First-principles data

Q: What does PBEsol+D3(BJ) give for a N-for-O substitution (NO) (site 4 of 4) in Zn₄Mg₃O₇ (space group Imm2) (site fraction 1/14)?
A: The net spin moment of the cell is 1 μB and the largest spin moment on one atom is 0.601 μB.